MnSnO3 (Pnma): calculated and measured properties

Bulk modulus: calculated: r2SCAN+U 182 GPa | measured: 196 GPa (perovskite structure, powder, isothermal, zero-pressure value from 7-20 GPa data, derivative assumed 4, static compression)